Computed values

With transition-state theory on r²SCAN+rVV10, we obtain for the reaction O-[C8H11O2Si]* + HfCp(NMe2)3 → O-Hf(C5H5)(NMe2)2* + [C8H11O2Si]NMe2 (HfCp(NMe2)3 = (cyclopentadienyl)tris(dimethylamido)hafnium) at a full inhibitor layer of trimethoxy(phenyl)silane (bound by SiPh(OMe)3 + H* → SiC8H11O2* + CH4O; 2.1 per nm²), less one molecule per cell, on a-SiO2 with an OH site density of 4.1 sites/nm² (surface cell area 1.45 nm², p = 10 Pa) (remark: not checked against measurements; an unconfirmed saddle; one patch of a glass that a learned potential made; the reference layer relaxed to a lower form; the slab has a lower form; with estimated vibrations) a log10 of the net rate per site in s⁻¹, ignoring competing reactions (150 °C) of -12.5, a log10 of the net rate per site in s⁻¹, ignoring competing reactions (250 °C) of -10.7 and a log10 of the net rate per site in s⁻¹, ignoring competing reactions (350 °C) of -9.5.